Simulation summary

r²SCAN ΔSCF on r²SCAN+rVV10 geometries run on α-cristobalite SiO2(101) surface with 4.9 single silanol groups per nm², surface O atom (bonded to Si, and to Mo of the adsorbate; 0.3 Å below the adsorbate-free surface's top heavy atom) beside the adsorbed product of the step O-MoCl4* + MeOH → O-MoCl3(OMe)* + HCl (earlier: MoCl5 binds at O-H and loses Cl as HCl), surface coverage 0.61 nm⁻² (remark: its lab check passed, but had no case like this; the product may have lower forms) finished: core-level O 1s binding energy (from the vacuum level of the adsorbate-free surface, calibrated to one measured line) = 537.37 eV, core-level O 1s binding-energy shift (relative to the substrate's own line) = -0.60 eV, initial-state part of the O 1s shift (relative to the substrate's own line) = 0.65 eV, final-state (screening) part of the O 1s shift (relative to the substrate's own line) = -1.25 eV